DFT results

| Crystal | Symmetry | Theory | Result |
|---|---|---|---|
| post-perovskite NaZnF3 | Cmcm, no. 63 | HSE06 | calculated minimum direct band gap 6.98 eV; calculated E_g^SOC 6.76 eV |
| C6H15ClN2S | P-1, no. 2 | HSE06 | calculated minimum direct band gap 4.46 eV; calculated E_g^SOC 4.46 eV |
| K3LiU2Te6 | C2/m | HSE06 | calculated minimum direct band gap 1.93 eV |
| Ni1 O16 P4 Sn3 | Pm, no. 6 | HSE06 | calculated minimum direct band gap 2.19 eV; calculated E_g^SOC 2.04 eV |
| C13H14FNO2S2Si | P-1, no. 2 | HSE06 | calculated minimum direct band gap 3.83 eV; calculated E_g^SOC 3.83 eV |
| Cl6 In2 Np1 Rb1 | R3, no. 146 | HSE06 | calculated minimum direct band gap 3.61 eV |
| SrPbAc2O6 | R3 | HSE06 | calculated minimum direct band gap 3.86 eV; calculated E_g^SOC 3.42 eV; calculated spin-orbit-corrected direct band-gap energy 3.72 eV |
| I6 In1 Mg1 Sc1 | P312, no. 149 | r2SCAN+rVV10 | calculated minimum direct band gap 1.74 eV; calculated E_g^SOC 1.62 eV |
| Nb2 Ni3 Se8 | Pbam, no. 55 | HSE06 | calculated minimum direct band gap 0.85 eV; calculated E_g^SOC 0.63 eV |
| Ra2AmTaO6 | I4/m | HSE06 | calculated minimum direct band gap 3.20 eV |
| Sb4 Sr3 | Fdd2, no. 43 | r2SCAN+rVV10 | calculated minimum direct band gap 0.66 eV; calculated E_g^SOC 0.39 eV |
| Cr1 F6 Na1 | P-1, no. 2 | HSE06 | calculated minimum direct band gap 2.83 eV |
| La1 N1 O4 | Pmmn, no. 59 | HSE06 | calculated minimum direct band gap 4.27 eV; calculated E_g^SOC 4.22 eV |
| Co2 Cr1 O5 | C2/c, no. 15 | HSE06 | calculated minimum direct band gap 1.53 eV |
| TiICl2 | P-1 | HSE06 | calculated minimum direct band gap 2.45 eV; calculated E_g^SOC 2.41 eV |
| As2 Co8 O16 Te1 | P2_1/c, no. 14 | HSE06 | calculated minimum direct band gap 2.47 eV; calculated E_g^SOC 2.47 eV |